Simulation summary

the reaction RhCl(CO)2* → RhCl(CO)* + CO* on Al/Rh-terminated RhAl(110) precovered with 5.9 CH3 per nm², 1.01 nm² cell by rev-vdW-DF2 => breaking Rh-C bond distance at the TS 2.84 Å, magnitude of the imaginary vibrational wavenumber at the saddle point, slab kept rigid 24 cm-1, Q_ads^TS (Bader, net) -1.23 e, ΔZPE‡ (forward) -0.01 eV
the reaction Rh(MeCp)* + O* → Rh* + cyclo[C(CH3)(O)CHCHCHCH]* on Rh(100) by rev-vdW-DF2 (remark: the saddle is only one stage's, and another may be higher; DFT didn't follow the whole path) => breaking Rh-C bond distance at the TS 2.10 Å, r(C···O) of the newly forming bond in the transition structure 2.02 Å, magnitude of the imaginary vibrational wavenumber at the saddle point, slab kept rigid 293 cm-1, Q_ads^TS (Bader, net) -0.50 e, ΔZPE‡ (forward) 0.05 eV
Rh(CH2CHCH2)(CO)(ad) → Rh(CH2CHCH2)(ad) + CO(ad) on RhSi(011) (MnP prototype, axis lengths b < a < c, Si-terminated) with Si precoverage 15.2 nm⁻², A = 1.58 nm² by rev-vdW-DF2 (remark: the surface itself rearranges) => breaking Rh-C bond distance at the TS 2.56 Å, magnitude of the imaginary vibrational wavenumber at the saddle point, slab kept rigid 111 cm-1, Q_ads^TS (Bader, net) -1.87 e, ΔZPE‡ (forward) -0.03 eV